We ran DFT (r2SCAN) on Cs2Pd(NO3)4 (P21/c, No. 14) and found that its number of electrons in occupied 2p states per O atom is 4.5 and its centre of gravity of the occupied O 2p states with respect to the top of the valence band is -4.04 eV.

We ran DFT (r2SCAN) on Ni6ZnAl8 (R-3, No. 148) and found that its number of electrons in occupied 3d states per Ni atom is 8.9, its occupied Ni 3d band center relative to the Fermi level is -2.25 eV, its number of electrons in occupied 3d states per Zn atom is 9.9, its occupied Zn 3d band center relative to the Fermi level is -7.30 eV, its number of electrons in occupied 3p states per Al atom is 2.3 and its occupied Al 3p band center relative to the Fermi level is -3.71 eV.

We ran r²SCAN+rVV10 on C38H36 (P-1, No. 2) and found that its number of electrons in occupied 2p states per C atom is 3.1, its centre of gravity of the occupied C 2p states with respect to the top of the valence band is -5.80 eV, its number of electrons in occupied 1s states per H atom is 0.7 and its centre of gravity of the occupied H 1s states with respect to the top of the valence band is -6.01 eV.

We ran DFT (r2SCAN) on Y2Rh3Al9 (C2/c) and found that its number of electrons in occupied 4d states per Y atom is 2.4, its occupied Y 4d band center relative to the Fermi level is -2.23 eV, its number of electrons in occupied 4d states per Rh atom is 8.5, its occupied Rh 4d band center relative to the Fermi level is -2.98 eV, its number of electrons in occupied 3p states per Al atom is 2.1 and its occupied Al 3p band center relative to the Fermi level is -3.35 eV.

We ran DFT (r2SCAN) on La2Cu2Zn15 (R-3m) and found that its number of electrons in occupied 3d states per Zn atom is 10 and its occupied Zn 3d band center relative to the Fermi level is -7.57 eV.

When AuTe2S (P-1, No. 2) is calculated with r²SCAN+rVV10, the number of electrons in occupied 3p states per S atom is 4.5 and the occupied S 3p band center relative to the Fermi level is -3.02 eV.

When trifluorophenylboronic acid (P-1, No. 2) is calculated with r²SCAN+rVV10, the number of electrons in occupied 2p states per C atom is 2.6, the centre of gravity of the occupied C 2p states with respect to the top of the valence band is -4.93 eV, the number of electrons in occupied 1s states per H atom is 0.5, the centre of gravity of the occupied H 1s states with respect to the top of the valence band is -6.36 eV, the number of electrons in occupied 2p states per B atom is 1.3 and the centre of gravity of the occupied B 2p states with respect to the top of the valence band is -5.26 eV.

We ran r²SCAN+rVV10 on Li5I4Br (P3m1) and found that its number of electrons in occupied 5p states per I atom is 5.7, its centre of gravity of the occupied I 5p states with respect to the top of the valence band is -1.17 eV, its number of electrons in occupied 4p states per Br atom is 5.7 and its centre of gravity of the occupied Br 4p states with respect to the top of the valence band is -1.96 eV.